DFT results

Compound & Symmetry & Functional & Remark & Result \\
\hline
Pd₂AsSe₃ & P2₁ & DFT-r2SCAN & - & shear modulus 27 GPa; Young's modulus 73 GPa \\
LiMgPdSn-type AlCoMnV & - & DFT-r2SCAN & - & computed band gap 0.2 eV \\
YThCo4B4 & P4/mmm & DFT-r2SCAN & - & shear modulus 113.9 GPa; Young's modulus 278 GPa \\
HfLi₂S₃ & C2/m & DFT-HSE06 & - & computed band gap 2.5 eV \\
Sr10Mn7Re8O44 & R-3 & r2SCAN+U & the magnetic order is undecided & net magnetic moment 0.2 μB per atom \\
NbWCl6 & C2 & r2SCAN+U+rVV10 & - & volume 23 Å³ per atom \\
CeCoRuAs2 & Cmme & DFT-r2SCAN & - & shear modulus 66 GPa; Young's modulus 165 GPa \\
SnLi₂Ge₂O₇ & C2/c & DFT-r2SCAN & - & volume 11 Å³ per atom \\